Computed values

Al2O3 (amorphous, 7.2 surface OH per nm²), N atom (bonded to H, and to O and 2 Al of the surface) of intact adsorbed NH, 0.90 nm⁻² coverage | PBEsol ΔSCF on r²SCAN+rVV10 geometries (remark: one small patch, and a learned potential made the glass; the surface is metastable, as it has a lower form; at best metastable, as a reacted form is lower; a bond of the surface opens) | N 1s core-level binding energy (CLBE, from the surface's pre-adsorption vacuum level, aligned to one measured peak): 404.67 eV
rhombohedral aluminum fluoride, ruthenium interstitial defect | G0W0@r²SCAN + r²SCAN relaxation energies (remark: a lower state may be missing; less sure for a partly filled d or f shell; the host's gap may be too narrow; not converged with the cell's size; not checked against measurements) | (0/-1) acceptor level above the valence band: 10.16 eV | (-1/-2) double acceptor level above the valence band: 12.04 eV